First-principles data

alpha-LaS$_2$ by DFT (r2SCAN) -> ion-clamped dielectric constant (r²SCAN) 7.60
Cs$_3$SbSe$_4$ (#161) by DFT (r2SCAN) -> ion-clamped dielectric constant (r²SCAN) 3.99
Mg$_3$O$_6$W (#146) by DFT (r2SCAN) -> ion-clamped dielectric constant (r²SCAN) 3.84
Mg3Ga4Se4S5 (P-3m1) by DFT (r2SCAN) -> ion-clamped dielectric constant (r²SCAN) 5.71
AlAsSe3 (Cmc21) by DFT (r2SCAN) -> ion-clamped dielectric constant (r²SCAN) 10.23
AlSiP3 (Pnma) by DFT (r2SCAN) -> ion-clamped dielectric constant (r²SCAN) 11.99
Al$_3$Co$_2$Na$_5$O$_{10}$ (#12) by DFT (r2SCAN) -> ion-clamped dielectric constant (r²SCAN) 3.64
TlY2GaS4 (R-3m) by DFT (r2SCAN) -> ion-clamped dielectric constant (r²SCAN) 6.89
Li3SiO3F (Cmc21) by DFT (r2SCAN) -> ion-clamped dielectric constant (r²SCAN) 2.37
Rb2TiO3 (Cmcm) by DFT (r2SCAN) -> ion-clamped dielectric constant (r²SCAN) 2.77
scheelite-type KO$_4$Re by DFT (r2SCAN) -> ion-clamped dielectric constant (r²SCAN) 2.64
AlLiO$_6$Si$_2$ (#15) by DFT (r2SCAN) -> ion-clamped dielectric constant (r²SCAN) 2.76
NH4GeI3 (R3m) by DFT (r2SCAN) -> ion-clamped dielectric constant (r²SCAN) 7.30
GaHg$_2$ITe$_3$ (#1) by DFT (r2SCAN) -> ion-clamped dielectric constant (r²SCAN) 8.78
AgCd$_3$LuSe$_5$ (#156) by DFT (r2SCAN) -> ion-clamped dielectric constant (r²SCAN) 6.76
tetragonal MgO$_6$Sr$_2$W by DFT (r2SCAN) -> ion-clamped dielectric constant (r²SCAN) 4.05